formula & space group & theory & G [GPa] & Young modulus [GPa] \\
\hline
CsC2N5 & C2/c & DFT-r2SCAN & 6 & 17 \\